Formula  Space group  Case  Method  Remark  Result
hydroxylated α-Al2O3(0001) with 15.3 bridging OH/nm²  -  reaction O-H* + O-SiHCl2* → (O)2SiHCl* + HCl (later ligand exchange; following O-H* + SiHCl3 → O-SiHCl2* + HCl; the grafted Si is bonded to one O of the surface), 1.37 nm² cell  ωB97M-V//r²SCAN+rVV10  not checked against measurements  reaction energy including product desorption 0.59 eV; pre-desorption reaction energy (to adsorbed products) 0.29 eV; desorption energy of the gaseous product 0.30 eV
gas-phase dissociation InMe(Me-amd)⁻ → InMe + Me-amd⁻  -  Me-amd: N,N'-dimethylacetamidinato  ωB97M-V//ωB97X-D3(BJ)  not checked against measurements  reaction energy for dissociation at 0 K 1.47 eV
tetragonal (P42/nmc) phase of Hf0.5Zr0.5O2 doped with Mg on 3.12% of cation sites, with 1.56% of the O sites vacant for charge compensation  -  clamped to the polar phase's (111) plane at -2% biaxial strain, in its own lowest orientation, one quasi-random Zr16Hf15MgO63 cell  DFT-LDA  the same calculation in r2SCAN+rVV10 missed its lab check; the tetragonal cell is distorted, and is tetragonal only on average  energy difference from the polar Pca2_1 film, E − E_film(Pca2_1) 5.9 meV per formula unit
hydroxylated ZrO2(-111) in the monoclinic phase, with 4.5 bridging OH/nm²  -  reaction O-H* + MoCl5 → O-MoCl4* + HCl at a full inhibitor layer of acetylacetone (enol) (bound by Hacac + OH* → C5H7O2* + H2O; 3.0 per nm²), less one molecule per cell,, 1.33 nm² cell, gas at 10 Pa  transition-state theory on rev-vdW-DF2//r²SCAN+rVV10  not checked against measurements; from a constrained structure, not a true saddle; the reference layer relaxed to a lower form; the top may be a constrained point on the way into the layer; with estimated vibrations  lg(r_net / s⁻¹) per site, competing pathways excluded, T = 250 °C -1.8; lg(r_net / s⁻¹) per site, competing pathways excluded, T = 400 °C -1.8; lg(r_net / s⁻¹) per site, competing pathways excluded, T = 550 °C -1.7
gas-phase reaction SiMeCl3 + NH3 → SiMeCl2(NH2) + HCl  -  -  transition-state theory on ωB97M(2)//PBE0-D3(BJ)  not checked against measurements; the barrier from the reactants' complex may be much higher  log10 of the rate per molecule in s⁻¹ at a co-reactant partial pressure of 100 Pa and 200 °C -4.2; log10 of the rate per molecule in s⁻¹ at a co-reactant partial pressure of 100 Pa and 300 °C -3.0; log10 of the rate per molecule in s⁻¹ at a co-reactant partial pressure of 100 Pa and 400 °C -2.2
Al3Ni2  P-3m1, No. 164  Cu_Ni defect  RPBE  not checked against measurements  formation energy relative to the most stable Cu site in the extreme Ni-rich limit, where a native defect has zero formation energy 0.14 eV; formation energy relative to the most stable Cu site in the extreme Al-rich limit, where a native defect has zero formation energy 0.00 eV; formation energy above that of the most favorable Cu site, for chemical potentials at the middle of their allowed range 0.00 eV
amorphous In-Zn oxide (In:Zn = 1:2)  -  O atom (bonded to 3 In and 1 Zn; 2.57 Å from the defect) at interstitial H (charge +1; as a hydroxyl; nearest metals Zn at 2.5 Å, Zn at 2.5 Å, In at 2.7 Å, In at 2.9 Å and Zn at 3.1 Å)  r2SCAN meta-GGA  such values missed their lab check; a learned potential made the glass; includes a lasting rearrangement of the glass  electric quadrupole coupling constant C_Q of the O-17 nucleus 0.87 MHz; electric field gradient asymmetry parameter 0.36
the reaction Al(C2H5)* → Al* + C2H5* on Al/Sc-terminated Al3Sc(111) precovered with 13.8 Al per nm²  -  1.16 nm² cell  harmonic transition-state theory on r²SCAN+rVV10//rev-vdW-DF2  the same calculation in rev-vdW-DF2 missed its lab check on clean surfaces' barriers; the saddle has no imaginary mode on a rigid slab  log10 of the rate constant of the forward reaction in s⁻¹ at 200 °C 2.4; log10 of the rate constant of the forward reaction in s⁻¹ at 300 °C 4.1; log10 of the rate constant of the forward reaction in s⁻¹ at 400 °C 5.3; log₁₀(k_−1/s⁻¹), reverse step, per site with θ = 1 for each reacting adsorbate, T = 300 °C 7.5
glassy InGaZnO4  -  O atom (neighbours In at 2.09 Å (which has 5 O), In at 2.10 Å (5 O), In at 2.14 Å (5 O); 2.63 Å from the defect) at an O vacancy (charge +2; the missing O was bonded to 2 In and 2 Zn; nearest metals Zn at 2.2 Å, In at 2.4 Å, In at 2.4 Å, Ga at 3.0 Å and Zn at 3.5 Å), 1 eV broadening, energy scale calibrated to ZnO's measured peak  r²SCAN with half a core hole  not checked against measurements; a learned potential made the glass; includes a lasting rearrangement of the glass  O K-edge XAS peak cross-section (1st of 3 peaks) 0.98 Mb; O K-edge XAS peak cross-section (peak 2 of 3) 0.72 Mb; σ_peak (O K-edge XAS, peak 3 of 3) 0.73 Mb
gaseous AsCl3  -  name: arsenic trichloride  ωB97M-V without VV10//ωB97X-D3(BJ)  -  dipole moment 1.62 D
gas-phase reaction e + ZrCl4(AsH3) → AsH3⁺ + ZrCl4 + 2e  -  -  ωB97M-V//ωB97X-D3(BJ)  not checked against measurements  reaction threshold energy from thermochemistry at 0 K 10.00 eV
clean GaN(10-10)  -  reaction Sc (adatom) + Ga (top layer) → Sc (top layer) + Ga (adatom) (an adatom's exchange into the top layer), 1.32 nm² cell  RPBE//r²SCAN+rVV10  not checked against measurements  activation energy Ea 0.39 eV; reverse activation energy 2.00 eV
(0001) surface of β-Si3N4 with NH2 and NH coverages of 6.0 and 6.0 nm⁻²  -  Cl atom (in BCl2H5HfN3; bonded to B; one of 2 alike) of the adsorbed product of the step Hf-N-H* + BCl3 → Hf-N-BCl2* + HCl (earlier: HfCl4 binds at N-H and loses Cl as HCl, then NH3 replaces the grafted group's Cl with NH2, releasing HCl (three times)), coverage 0.67 per nm²  r²SCAN ΔSCF on r²SCAN+rVV10 geometries  its lab check passed, but had no case like this; the product may have lower forms  Cl 2p3/2 binding energy (referenced to the vacuum level of the adsorbate-free surface, calibrated to one measured line) 202.20 eV
Au  Fm-3m, No. 225  off-center S on Au's site  r²SCAN + defect scattering theory  -  dilute-limit defect resistivity per at.% 10.2 μΩ cm per at.%
gaseous GeF(OH)3⁻  -  doublet, anion of: fluorotrihydroxygermane  ωB97X-D3(BJ)  -  q_Hirshfeld(Ge) 0.29 e; q_Hirshfeld(F) -0.40 e; min. Hirshfeld charge, single OH ligand -0.30 e; most positive Hirshfeld (stockholder) charge on a coordinated OH group -0.28 e; Hirshfeld spin on Ge 0.61; Hirshfeld spin on F 0.12
cyclo[C(CC)CCHCHCHCH] adsorbed on Ru(10-15)  -  -  rev-vdW-DF2  this method missed its lab check  E_form using CH4 gas and H2 gas as references 7.03 eV